WMoS2Se2 (P-6m2) / rev-vdW-DF2 / volume: 19.5 Å³/atom
Mg2SbSe2 (P63/mmc) / LDA (remark: doubtful) / density of states within about 0.2 eV of the Fermi level: 0.712 states/eV per atom